When Ru(acac)2(CO) adsorbed on Ru/Si-terminated CsCl-type RuSi(110) (acac: acetylacetonate) is calculated with rev-vdW-DF2, the ruthenium–carbon bond length in the adsorbate is 1.96 Å.